Simulation summary

At the r2SCAN level, the (100) Zn2CdMgO4 surface in I-4m2, No. 119 (11.1 Å thick film) shows an ionization energy of 4.6 eV.